SrMgIrGa (space group R3m)
functional: DFT-r2SCAN
ρλ along the c-axis: 60.07 10⁻¹⁶ Ω m²

AgCu3Pt2 (space group P3m1)
functional: DFT-r2SCAN
ρλ along the c-axis: 14.76 10⁻¹⁶ Ω m²

tetragonal Rh2GaB2 (space group I4/mmm)
functional: DFT-PBEsol
ρλ along the c-axis: 35.99 10⁻¹⁶ Ω m²

alpha-zirconium (space group P63/mmc)
functional: DFT-r2SCAN
ρλ along the c-axis: 11.90 10⁻¹⁶ Ω m²

tetragonal Mg2ZnNi (space group P4/mmm)
functional: DFT-r2SCAN
ρλ along the c-axis: 9.201 10⁻¹⁶ Ω m²

ScNbSn (space group P4/nmm)
functional: DFT-r2SCAN
ρλ along the c-axis: 17.28 10⁻¹⁶ Ω m²

rhombohedral Ca2Mg3Al (space group R-3m)
functional: DFT-r2SCAN
ρλ along the c-axis: 12.15 10⁻¹⁶ Ω m²

Ni2As (space group P4/nmm), on the lattice of Cu2As
functional: DFT-PBEsol
ρλ along the c-axis: 10.20 10⁻¹⁶ Ω m²

trigonal In3P2As (space group P-3m1), +1% uniaxial strain along [0001]
functional: DFT-PBEsol
ρλ along the c-axis: 10.71 10⁻¹⁶ Ω m²
E(ε) − E(0): 0.544 meV/atom
tension-positive uniaxial stress: 0.713 GPa

rhombohedral Si2Al3 (space group R-3m)
functional: DFT-PBEsol
ρλ along the c-axis: 5.179 10⁻¹⁶ Ω m²

trigonal Lu2CuAl3 (space group P3m1)
functional: DFT-r2SCAN
ρλ along the c-axis: 49.30 10⁻¹⁶ Ω m²

tetragonal CaIr2SiGe (space group I4mm)
functional: DFT-r2SCAN
ρλ along the c-axis: 14.69 10⁻¹⁶ Ω m²

SrZn2Al2 (space group I4/mmm), on the lattice of LaZn2Al2
functional: DFT-PBEsol
ρλ along the c-axis: 13.46 10⁻¹⁶ Ω m²

tetragonal HfZr2Ru3 (space group P4/mmm)
functional: DFT-r2SCAN
ρλ along the c-axis: 21.13 10⁻¹⁶ Ω m²

trigonal Sn3Sb2 (space group P-3m1)
functional: DFT-r2SCAN
ρλ along the c-axis: 16.46 10⁻¹⁶ Ω m²

tetragonal Ca4CdAs (space group P4/mmm)
functional: DFT-r2SCAN
ρλ along the c-axis: 88.68 10⁻¹⁶ Ω m²

hexagonal Ti2Ga (space group P-62m)
functional: DFT-PBEsol
ρλ along the c-axis: 19.61 10⁻¹⁶ Ω m²

tetragonal TiZr4 (space group I4/m)
functional: DFT-r2SCAN
ρλ along the c-axis: 9.620 10⁻¹⁶ Ω m²

tetragonal ScZrRh2 (space group P4/mmm)
functional: DFT-r2SCAN
ρλ along the c-axis: 7.879 10⁻¹⁶ Ω m²

LaRhP (space group I41md)
functional: DFT-PBEsol
ρλ along the c-axis: 27.37 10⁻¹⁶ Ω m²

tetragonal MoGeSi (space group P4/mmm)
functional: DFT-r2SCAN
ρλ along the c-axis: 51.98 10⁻¹⁶ Ω m²

ScTa2Ru3 (space group P4/mmm), on the lattice of LaTa2Ru3
functional: DFT-r2SCAN
ρλ along the c-axis: 8.979 10⁻¹⁶ Ω m²

tetragonal CaCu2SiAs (space group I4mm), on the lattice of CaPd2SiAs
functional: DFT-r2SCAN
ρλ along the c-axis: 21.72 10⁻¹⁶ Ω m²

tetragonal LaCu2AsP (space group I4mm)
functional: DFT-r2SCAN
ρλ along the c-axis: 12.21 10⁻¹⁶ Ω m²

tetragonal PdNi3Si2 (space group P4mm)
functional: DFT-r2SCAN
ρλ along the c-axis: 31.40 10⁻¹⁶ Ω m²

tetragonal SrAuPtSi2 (space group I-4m2), on the lattice of SrAuCuSi2
functional: DFT-PBEsol
ρλ along the c-axis: 13.37 10⁻¹⁶ Ω m²

tetragonal Ti2Mo2GeSi (space group P4mm)
functional: DFT-PBEsol
ρλ along the c-axis: 18.98 10⁻¹⁶ Ω m²

tetragonal Sn2CuIn (space group P4/mmm)
functional: DFT-r2SCAN
ρλ along the c-axis: 8.888 10⁻¹⁶ Ω m²

tetragonal CaCuAgSi2 (space group I-4m2)
functional: DFT-r2SCAN
ρλ along the c-axis: 11.87 10⁻¹⁶ Ω m²

bcc vanadium, -0.75% uniaxial strain along [111]
functional: r2SCAN+rVV10
ρλ along the c-axis: 3.532 10⁻¹⁶ Ω m²
E(ε) − E(0): 0.173 meV/atom
tension-positive uniaxial stress: -0.399 GPa

tetragonal WPd2In (space group P4/mmm)
functional: DFT-r2SCAN
ρλ along the c-axis: 10.51 10⁻¹⁶ Ω m²

rhombohedral Ga2NAs (space group R3m), at 3 GPa
functional: DFT-r2SCAN
remark: doubtful: two programs disagree under PBEsol
ρλ along the c-axis: 109.5 10⁻¹⁶ Ω m²